Compound; Symmetry; Case; Theory; Remark; Result
Cd₃Hg₂Zn₂S₇; R3m; -; r2SCAN meta-GGA; -; electron band mass 0.12 m_e
Sc₄MgAg; P4/mmm; -; DFT (PBEsol); -; "N(E) within ~0.2 eV of E_F 1.899 states/eV per atom; arithmetic mean of the Voigt and Reuss shear moduli 24.47 GPa; Young's modulus (Voigt–Reuss–Hill average) 64.48 GPa; elastic constant C11 86.13 GPa; elastic constant C12 33.77 GPa; elastic constant C13 55.10 GPa"
B2 CoHf; -; on the lattice of CoIn; r2SCAN meta-GGA; without LO-TO splitting; maximum zone-center phonon frequency (no LO-TO splitting) 202 cm-1
Cu₂InAuSn₂; P4̄m2; -; HSE06 hybrid DFT; -; K_0 76 GPa